DFT results

[r²SCAN] V2CSn (Ama2, #40): volume = 16.1 Å³/atom